Simulation summary

Calculations on GeO8Ti3 in C2, #5 with rigid-ion Morse (force field) (remark: doubtful) yield a V/N of 23 Å³/atom.
Calculations on K2TaNbO6 in P4/mmm with SevenNet-0 (machine-learned potential) yield a Voigt–Reuss–Hill shear modulus of 106.8 GPa, an E_Hill of 266.4 GPa, a total-energy difference E − E_Pmm2 of 2.74 meV atom⁻¹, a Poisson's ratio ν_H in the Hill approximation of 0.248, an aggregate compressional wave velocity V_P of 7.523 km s⁻¹ and a transverse wave speed c_T in a polycrystalline solid of 4.357 km s⁻¹.
With MACE-MPA-0 (machine-learned potential), we obtain for Sc2Ag5Al in R-3m (-3% uniaxial strain along [11-20]) a V/N of 18 Å³/atom.
With GGA-PBE, we obtain for SnTe4W in P-6m2, #187 (remark: doubtful: the k-mesh, or the interpolation on it, may be too coarse) an electronic density of states near the Fermi level (within about 0.2 eV) of 0.361 states/eV per atom.